DFT results

| formula | symmetry | system | theory | ionisation energy [eV] |
|---|---|---|---|---|
| (010)-oriented Sr₂AuN surface | No. 11 | 7.8 Å thick layer | HSE06 | 2.70 |
| (010)-oriented ZnSnPSb surface | No. 9 | 8.4 Å thick layer | HISS | 5.44 |
| CsO3 | P21/c | (100) surface, 11.6 Å film | r2SCAN | 3.86 |
| (001)-oriented ScSe₂ surface | No. 12 | 20.9 Å thick layer | PBEsol | 4.98 |
| (010)-oriented zinc tungstate surface | No. 14 | 9.3 Å thick layer | PBEsol | 7.57 |
| (11-20)-oriented KInSbH surface | No. 160 | 9.1 Å thick layer | LDA | 4.11 |
| CuC₄N₂H₄Cl₂ | - | 2D slab | r2SCAN+rVV10 | 5.86 |
| (11-20)-oriented Y₂NiZnO₆ surface | No. 148 | 5.4 Å thick layer | vdW-DF2 | 6.53 |
| (110)-oriented KIn₂ClBr₂ surface | No. 139 | 9.6 Å thick layer | r2SCAN | 4.80 |
| (10-10)-oriented ScAg₂InO₄ surface | No. 164 | 11.2 Å thick layer | PBEsol | 5.47 |
| Hg3STe2 | Cmc21 | (010) surface, 11.5 Å film | PBEsol | 5.09 |
| MoSeTe | No. 58 | 2D slab, 2-layer | r2SCAN+D3(BJ) | 5.07 |